DFT results

[PBEsol ΔSCF on r2SCAN+rVV10 geometries] uncovered (100) face of copper, surface Cu atom (bonded to 8 Cu, and to Cl and Hf of the adsorbate; 0.1 Å above the adsorbate-free surface's top heavy atom; one of 4 alike) beside intact adsorbed HfCl4, θ = 0.99 nm⁻² (remark: its lab check passed, but had no case like this): Cu 2p3/2 BE (vs. EF, one-point calibration to experiment) = 932.51 eV, Cu 2p3/2 core-level shift with respect to the substrate line = -0.31 eV